Formula; Space group; Functional; Result; measured
Co3Ni; Pm-3m; r²SCAN; "absorption of a small sphere in water (400 to 700 nm) 13 μm²/μm³; absorption of a small sphere in water (700 to 1350 nm) 3.6 μm²/μm³"; -
Nb4GaC2N; P-6m2, No. 187; r²SCAN; "mean Bader basin volume (Nb) 12.4 Å³; mean Bader basin volume (Ga) 19.9 Å³; mean Bader basin volume (C) 11.0 Å³; mean Bader basin volume (N) 11.9 Å³"; -
Sr2FeMoO6; C2/m, No. 12; r2SCAN+U; "absorption of a small sphere in water (400 to 700 nm) 1.8 μm²/μm³; absorption of a small sphere in water (700 to 1350 nm) 8.6 μm²/μm³"; -
Sc2Se3; P21/m, No. 11; HSE06; "calculated least direct gap 1.78 eV; calculated band gap with spin-orbit coupling 1.64 eV; calculated least direct gap with spin-orbit coupling 1.65 eV"; Sc2Se3 (Fddd): band gap 2.13 eV
Ru6ZnP4; P-6m2, No. 187; r²SCAN; "plasma frequency 2.93 eV; rms Fermi velocity 3.20 ×10⁵ m/s; resistivity times mean free path 18.8 ×10⁻¹⁶ Ω m²; lowest plasma frequency 2.34 eV; highest plasma frequency 3.85 eV; resistivity times mean free path along best axis 11.0 ×10⁻¹⁶ Ω m²"; -
LaCu2Zn; Pnma, No. 62; r²SCAN; "interband ε2 (3 eV) 10; interband ε2 (5 eV) 6.5"; -
Pd6AgAu2; C2/m, No. 12; r²SCAN; energy of formation -0.06 eV per atom; -
Hf4CuSnC2; P-6m2, No. 187; r²SCAN; resistivity times mean free path along worst axis 22.4 ×10⁻¹⁶ Ω m²; -
ordered Mg0.8Cd0.2S; P3m1, No. 156; r²SCAN; "mean Bader charge (Mg) 1.68 e; mean Bader charge (Cd) 0.94 e; mean Bader charge (S) -1.53 e"; -
Cu2CoFe3(PO4)6; P1, No. 1; r2SCAN+U; energy of formation -1.92 eV per atom; -
BiInS; Pnma, No. 62; r2SCAN+rVV10; "elastic constant (C44) 24.3 GPa; elastic constant (C55) 17.7 GPa; elastic constant (C66) 23.3 GPa"; -
SrAgSCl; R-3m, No. 166; r2SCAN+rVV10; "field gradient Vzz (S) 0.42 ×10²¹ V/m²; field gradient's asymmetry (S) 0.00; quadrupole coupling size (S) 0.702 MHz; highest NQR line (S) 0.351 MHz; field gradient Vzz (Cl) -0.90 ×10²¹ V/m²; field gradient's asymmetry (Cl) 0.00"; -